Task: estimate the r2SCAN result for CaMg2Pt2 [No. 139].
Answer: density of electronic states g(E) within roughly 0.2 eV on either side of the Fermi level 0.339 states/eV per atom, orientationally averaged unscreened plasma frequency 5.418 eV, Drude ħω_p (ab-plane component) 4.390 eV, ω_p ∥ c 7.037 eV, ρ_0λ averaged over transport directions 14.66 10⁻¹⁶ Ω m² and basal-plane resistivity scaling figure of merit (ρ_0λ) 21.97 10⁻¹⁶ Ω m²

Task: estimate the PBEsol result for Zr4CuGaC2 [P-6m2].
Answer: density of electronic states g(E) within roughly 0.2 eV on either side of the Fermi level 0.574 states/eV per atom

Task: estimate the HISS result for In5N2PAs2 [No. 160] (+2.4% biaxial (0001) strain at constant perpendicular cell length).
Answer: density of electronic states g(E) within roughly 0.2 eV on either side of the Fermi level 0.048 states/eV per atom, strain energy per atom 14.12 meV atom⁻¹ and average in-plane stress (σ_xx + σ_yy)/2 (tensile > 0) 4.115 GPa

Task: estimate the rVV10 result for BiSbAs2 [No. 160].
Answer: density of electronic states g(E) within roughly 0.2 eV on either side of the Fermi level 0.176 states/eV per atom, Hill shear modulus 10.98 GPa, Hill Young's modulus E_H 29.58 GPa, elastic modulus C11 75.58 GPa, elastic modulus C12 29.46 GPa and elastic modulus C13 18.25 GPa

Q: What does PBEsol give for Ni6In2C [No. 225]?
A: The density of electronic states g(E) within roughly 0.2 eV on either side of the Fermi level is 0.657 states/eV per atom, the Hill shear modulus is 55.68 GPa, the Hill Young's modulus E_H is 151.8 GPa, the elastic modulus C11 is 239.6 GPa, the elastic modulus C12 is 158.3 GPa and the elastic modulus C44 is 68.78 GPa.

Task: estimate the LAK result for MnNiCu2 [No. 119].
Answer: density of electronic states g(E) within roughly 0.2 eV on either side of the Fermi level 0.366 states/eV per atom, ⟨v_F⟩ 6.364 10⁵ m/s, spin polarization ratio near the Fermi energy -23.28 % and largest local magnetic moment (spin contribution) 3.806 μ_B

Task: estimate the WC result for KNa2As [No. 160].
Answer: density of electronic states g(E) within roughly 0.2 eV on either side of the Fermi level 0.169 states/eV per atom and ⟨v_F⟩ 1.404 10⁵ m/s

Task: estimate the WC result for TiIr2Ga [I4/mmm].
Answer: density of electronic states g(E) within roughly 0.2 eV on either side of the Fermi level 0.254 states/eV per atom and ⟨v_F⟩ 7.274 10⁵ m/s

Q: What does r2SCAN give for VMnFeSn [No. 216] (remark: doubtful: a missing or small moment may come from starting with too little spin, or none)?
A: The density of electronic states g(E) within roughly 0.2 eV on either side of the Fermi level is 0.087 states/eV per atom.

Task: estimate the PBEsol result for Ti2Ni [No. 139] ((001) plane strained biaxially by -1.2%).
Answer: density of electronic states g(E) within roughly 0.2 eV on either side of the Fermi level 0.800 states/eV per atom, ⟨v_F⟩ 3.228 10⁵ m/s, strain energy per atom 2.384 meV atom⁻¹ and average in-plane stress (σ_xx + σ_yy)/2 (tensile > 0) -2.057 GPa

Task: estimate the r2SCAN result for Ca3Ag2Ga [P4/mmm].
Answer: density of electronic states g(E) within roughly 0.2 eV on either side of the Fermi level 0.570 states/eV per atom

Task: estimate the optB88-vdW result for Mo2RhS2Se4 [No. 156].
Answer: density of electronic states g(E) within roughly 0.2 eV on either side of the Fermi level 0.298 states/eV per atom

Task: estimate the BLYP result for TaMoN [No. 129].
Answer: density of electronic states g(E) within roughly 0.2 eV on either side of the Fermi level 0.274 states/eV per atom

Q: What does HSE06 give for W2V2CN3 [No. 6]?
A: The density of electronic states g(E) within roughly 0.2 eV on either side of the Fermi level is 0.205 states/eV per atom.

Task: estimate the optB88-vdW result for NbVAu2 [P4/mmm] (+1.5% biaxial strain in the (110) plane).
Answer: density of electronic states g(E) within roughly 0.2 eV on either side of the Fermi level 1.196 states/eV per atom, ⟨v_F⟩ 3.281 10⁵ m/s, strain energy per atom 5.238 meV atom⁻¹ and average in-plane stress (σ_xx + σ_yy)/2 (tensile > 0) 3.593 GPa

Task: estimate the r2SCAN+D3(BJ)-ATM result for In4BN2Sb3 [R3m] (remark: doubtful).
Answer: density of electronic states g(E) within roughly 0.2 eV on either side of the Fermi level 0.311 states/eV per atom

Task: estimate the rMS-RPBEl result for AgCuAl4 [No. 166].
Answer: density of electronic states g(E) within roughly 0.2 eV on either side of the Fermi level 0.279 states/eV per atom

Task: estimate the HSE06 result for Ir2PtNi [No. 119] ((001) plane strained biaxially by +0.75%).
Answer: density of electronic states g(E) within roughly 0.2 eV on either side of the Fermi level 0.854 states/eV per atom, ⟨v_F⟩ 4.487 10⁵ m/s, strain energy per atom 2.538 meV atom⁻¹ and average in-plane stress (σ_xx + σ_yy)/2 (tensile > 0) 3.800 GPa

Task: estimate the SCAN result for Mo3In [No. 123] (lattice fixed to that of Ta3In).
Answer: density of electronic states g(E) within roughly 0.2 eV on either side of the Fermi level 0.639 states/eV per atom and ⟨v_F⟩ 3.558 10⁵ m/s

Task: estimate the OFR2 result for HfZrN2 [No. 164].
Answer: density of electronic states g(E) within roughly 0.2 eV on either side of the Fermi level 0.277 states/eV per atom

Q: What does r2SCAN-L give for AuInTe2 [No. 160]?
A: The density of electronic states g(E) within roughly 0.2 eV on either side of the Fermi level is 0.231 states/eV per atom and the ⟨v_F⟩ is 3.832 10⁵ m/s.

Q: What does LDA give for CaRu2P2 [No. 139] (lattice fixed to that of YbRu2P2)?
A: The density of electronic states g(E) within roughly 0.2 eV on either side of the Fermi level is 0.281 states/eV per atom.

Q: What does OFR2 give for Ti6Ga2As [P-62m]?
A: The density of electronic states g(E) within roughly 0.2 eV on either side of the Fermi level is 0.756 states/eV per atom.

Q: What does r2SCAN+rVV10 give for Mn2CoIn [No. 216] (remark: not the ground state)?
A: The density of electronic states g(E) within roughly 0.2 eV on either side of the Fermi level is 0.724 states/eV per atom, the ⟨v_F⟩ is 3.286 10⁵ m/s, the spin polarization ratio near the Fermi energy is -44.73 % and the largest local magnetic moment (spin contribution) is 3.776 μ_B.